| formula | case | functional | remark | enthalpy of reaction at 298 K [kJ/mol] |
|---|---|---|---|---|
| the gas-phase reaction Sn(iPr-amd)2 + H2O → Sn(OH)(iPr-amd) + HiPr-amd | iPr-amd: N,N'-diisopropylacetamidinato | ωB97M(2)//PBE0-D3(BJ) | not checked against measurements | 13.3 |